Computed values

| formula | space group | case | method | remark | result |
|---|---|---|---|---|---|
| Pt-Cu compound Pt3Cu2 | P-3m1 | (10-10) slab, 4.7 Å film | HISS | - | theoretical band gap 0.00 eV |
| D022 Pt3V | I4/mmm | substitutional iridium on the platinum site (Ir_{Pt}) (site 2 of 2), 1 in 24 | SevenNet-0 (machine-learned potential) | - | substitution energy 0.12 eV |
| Rh-Cu compound Rh4Cu | I4/m | (110) slab, 4.2 Å film | r2SCAN | - | work function 4.68 eV |
| AlIn4P2Sb3 | C2 | - | r2SCAN | - | energy of formation -0.30 eV/atom |
| SrCa2O3 | P-3m1 | (10-10) surface, 9.0 Å film | HSE06 | - | theoretical band gap 1.35 eV |
| zirconium vanadium selenide ZrVSe4 | P21 | (100) slab, 11.1 Å film | PBEsol+DMFT | doubtful: the cells may differ in a second way, such as a distortion that only some of them made, so their differences needn't come from the stated change | largest lasting moment of a d shell in the paramagnet 0.972 μB; mass enhancement of the quasiparticles 1.892 |
| chalcopyrite cadmium germanium arsenide | - | substitutional zinc on the cadmium site (Zn_{Cd}), 1 in 10 | HSE06 | - | substitution energy -0.21 eV |
| AtH4N | P-43m | (110) slab, 9.2 Å film | r2SCAN | - | surface energy 0.15 J/m2 |